Computed values

GaN, Ca at the Ga position neighboring a N vacancy, Q = +1, S = 1/2, point group ~Cs | DFT-HSE06 | net spin on all the Ca atoms: 0.13 electrons | net spin on all the Ga atoms: 0.55 electrons | net spin on all the N atoms: 0.32 electrons
cubic Y2O3, Ca at the Y position neighboring N at the O position, -1 charge state, spin-1/2, at the Y site with 6 O neighbors at an average distance of 2.28 Å, near-C1 symmetry | PBEsol on HSE06 geometries | net spin on all the Ca atoms: 0.03 electrons | net spin on all the N atoms: 0.81 electrons | net spin on all the O atoms: 0.16 electrons | net spin on all the Y atoms: 0.00 electrons